Simulation summary

ZrSi3O8 (Cmmm); GGA-PBEsol; atomic volume: 9.1 Å^3/atom
SnIn3Cu2Au2 (Pmm2), -0.5% isotropic strain within the (001) plane; SevenNet-0 (machine-learned potential); atomic volume: 20.1 Å^3/atom
Ni3PdGeSi3 (Pm); r²SCAN+rVV10; atomic volume: 12.9 Å^3/atom
Co6Fe3GeSi2 (P-3m1); MACE-MPA-0 (machine-learned potential); atomic volume: 11.3 Å^3/atom
In3Ga2P2As3 (R3m), at 1 GPa; PET-MAD-S 1.6 (machine-learned potential); atomic volume: 24.7 Å^3/atom
zinc-blende SiGe (F-43m); GFN1-xTB (tight binding); atomic volume: 23.1 Å^3/atom
LuMn4Al8 (I4/mmm); GGA-PBE; atomic volume: 14.9 Å^3/atom
NbFeTe4 (P2/m), at 3 gigapascals; rev-vdW-DF2; atomic volume: 23.5 Å^3/atom